We ran HSE06 hybrid DFT on the Au interstitial in diamond cubic silicon (charge 0, spin 1/2, about Td symmetry, nucleus: Si with 4 Si at 2.35 to 2.36 Å, 4.55 Å from the atom with the most spin, mean of 12 alike) (remark: this charge is never the stable one; probably depends on the cell's size) and found that its atomic spin population (Voronoi partitioning) is 0.011 electrons and its spin-up minus spin-down p occupation in the atom's PAW sphere is 0.002 electrons.